Ba1 Mg3 Se4 (Pm-3m) by vdW-DF3-opt1 (remark: doubtful: the cell and its end members may not have kept one structure) => mixing enthalpy with respect to Fm-3m MgSe and Fm-3m BaSe 290.6 meV atom⁻¹